Q: What does r2SCAN give for I1 O6 Sr1 Tl1 (space group P312)?
A: The shear modulus (Hill average) is 35.54 GPa, the Young's modulus (Hill average) is 93.58 GPa, the elastic constant C11 is 178.3 GPa, the elastic constant C12 is 105.5 GPa, the elastic constant C13 is 48.61 GPa and the elastic constant C33 is 87.03 GPa.

Q: What does HSE06+BSE give for Xe (space group Im3̄m) (+3.6% [001]/[110] shear strain)?
A: The binding energy of the lowest direct exciton is 1.589 eV, the energy of the lowest bright exciton is 5.751 eV and the refractive index at 589 nm with excitons is 1.596.
Measurements on unstrained Xe (solid, Fm-3m) find an exciton binding energy of 1 eV (single crystal, n=1 Frenkel exciton) and a refractive index of 1.49 (40 K).

Q: What does PBEsol give for Co4 Cr3 Si1 (space group I4/mmm)?
A: The net magnetic moment is 1.23 μB/atom.

Task: estimate the MACE-MPA-0 (machine-learned potential) result for Co5 W1 (space group Cmmm) (under biaxial strain of +1.2% in the (001) plane).
Answer: energy relative to the unstrained cell 3.357 meV/atom and mean in-plane stress, positive in tension 3.795 GPa

Q: What does HSE06 give for Sc2Ir3Pb2 (space group R3m)?
A: The calculated band gap is 0.00 eV.

Q: What does rev-vdW-DF2 give for Cu1 O4 Re1 (space group I4₁cd)?
A: The calculated band gap is 1.58 eV.

Q: What does r2SCAN give for Au3 Nb1 S2 Se2 (space group Cmm2)?
A: The lowest optical phonon at the zone centre (negative if imaginary) is 22.27 cm⁻¹.

Task: estimate the DD-PBE0 result for F2 Xe1 (space group I4/mmm) (-0.75% uniaxial deformation along [001]).
Answer: calculated band gap 7.22 eV